First-principles data

* Si(111) covered by 1 ML H (one per top Si atom), etch step (*Si)3SiH + NH3(g) → (*Si)2SiH(NH2) + *SiH (NH3 breaking the Si-Si back bond), surface unit cell of 1.15 nm²: r2SCAN+rVV10 new Si–N bond length in the product 1.74 Å, new Si–H bond length in the product 1.49 Å